First-principles data

Crystal, Case, Theory, Remark, out-of-plane IR intensity per cell [km/mol]
Q³ α-cristobalite SiO₂(101) surface (4.9 SiOH nm⁻²), "band of the O-H stretch of hydrogen-bonded OH bonded to Si (one mode per cell) at the reacting site before the step O-Ru(C5H5)* + H2O + H2O → O-Ru(OH)* + CpH + H2O (earlier: RuCp2 binds at O-H and loses Cp as CpH), supercell cross-section 1.6 nm²", DFT-PBEsol, not checked against measurements, 33